{"formula": "orthorhombic MgNi2H3", "sg": "Cmce", "xc": "r2SCAN", "electrons per atom (filled shells, Ni 3d)": 9.0, "band centre from the Fermi level (filled shells, Ni 3d) [eV]": -1.85, "electrons per atom (filled shells, H 1s)": 1.3, "band centre from the Fermi level (filled shells, H 1s) [eV]": -7.16}
{"formula": "trigonal Ag3P2S8", "sg": "P-3m1", "xc": "r2SCAN+rVV10", "electrons per atom (filled shells, Ag 4d)": 9.6, "band centre from the Fermi level (filled shells, Ag 4d) [eV]": -4.17, "electrons per atom (filled shells, P 3p)": 2.8, "electrons per atom (filled shells, S 3p)": 4.5, "band centre from the Fermi level (filled shells, S 3p) [eV]": -3.30}
{"formula": "triclinic MgAg6Ga", "sg": "P-1", "xc": "r2SCAN", "electrons per atom (filled shells, Ag 4d)": 9.8, "band centre from the Fermi level (filled shells, Ag 4d) [eV]": -5.00, "electrons per atom (filled shells, Ga 4s)": 1.6, "band centre from the Fermi level (filled shells, Ga 4s) [eV]": -6.07, "electrons per atom (filled shells, Ga 4p)": 2.6, "band centre from the Fermi level (filled shells, Ga 4p) [eV]": -3.14}
{"formula": "Ba3Pb2SbO9", "sg": "P-1", "xc": "r2SCAN", "electrons per atom (filled shells, Sb 5s)": 0.7, "band centre from the Fermi level (filled shells, Sb 5s) [eV]": -9.09, "electrons per atom (filled shells, Sb 5p)": 1.1, "band centre from the Fermi level (filled shells, Sb 5p) [eV]": -5.70, "electrons per atom (filled shells, O 2p)": 5.1, "band centre from the Fermi level (filled shells, O 2p) [eV]": -3.29}
{"formula": "BaCu2In3", "sg": "P6/mmm", "xc": "r2SCAN", "electrons per atom (filled shells, In 5p)": 2.6, "band centre from the Fermi level (filled shells, In 5p) [eV]": -2.78}
{"formula": "hexagonal CaAlGe", "sg": "P-6m2", "xc": "r2SCAN", "electrons per atom (filled shells, Al 3p)": 2.4, "band centre from the Fermi level (filled shells, Al 3p) [eV]": -3.59, "electrons per atom (filled shells, Ge 4s)": 1.3, "band centre from the Fermi level (filled shells, Ge 4s) [eV]": -9.31, "electrons per atom (filled shells, Ge 4p)": 3.6, "band centre from the Fermi level (filled shells, Ge 4p) [eV]": -3.04}
{"formula": "monoclinic AuS3O9F3", "sg": "P2_1/c", "xc": "r2SCAN+rVV10", "electrons per atom (filled shells, F 2p)": 5.4, "band centre from the valence band top (filled shells, F 2p) [eV]": -4.85}
{"formula": "Sc3Ru3GaGe2", "sg": "P-62m", "xc": "r2SCAN", "electrons per atom (filled shells, Sc 3d)": 1.9, "band centre from the Fermi level (filled shells, Sc 3d) [eV]": -1.97, "electrons per atom (filled shells, Ru 4d)": 7.4, "band centre from the Fermi level (filled shells, Ru 4d) [eV]": -1.98, "electrons per atom (filled shells, Ga 4s)": 1.1, "band centre from the Fermi level (filled shells, Ga 4s) [eV]": -7.16}
{"formula": "tetragonal NaAcTc2O8", "sg": "I-4", "xc": "r2SCAN", "electrons per atom (filled shells, O 2p)": 4.7, "band centre from the valence band top (filled shells, O 2p) [eV]": -4.72}
{"formula": "monoclinic La3Co2Ge4", "sg": "C2/m", "xc": "r2SCAN", "electrons per atom (filled shells, Ge 4s)": 1.4, "band centre from the Fermi level (filled shells, Ge 4s) [eV]": -8.56, "electrons per atom (filled shells, Ge 4p)": 2.9, "band centre from the Fermi level (filled shells, Ge 4p) [eV]": -2.55}
{"formula": "hexagonal La3MnIn3Ge2", "sg": "P-62m", "xc": "r2SCAN", "electrons per atom (filled shells, Ge 4p)": 2.8, "band centre from the Fermi level (filled shells, Ge 4p) [eV]": -2.27}
{"formula": "Ba2ZnSb2", "sg": "Cmc21", "xc": "r2SCAN+rVV10", "electrons per atom (filled shells, Sb 5p)": 4.8, "band centre from the valence band top (filled shells, Sb 5p) [eV]": -1.60}